First-principles data

1. Th2AlH4 (space group #140): r²SCAN magnitude of the volume change on inserting all its H 12.2 %
2. CeNiIrH2 (space group #194): r²SCAN magnitude of the volume change on inserting all its H 10.7 %